Crystal, Symmetry, Functional, Cell volume per atom [Å^3/atom]
cubic PdRhMgSb, #216, DFT-r2SCAN, 16.3
monoclinic LuSr2SbO6, #12, DFT-r2SCAN, 13.8
Y4Ni3Al, Pmm2, DFT-r2SCAN, 21.2
tetragonal Ir4NiY2P3, #115, DFT-r2SCAN, 15.9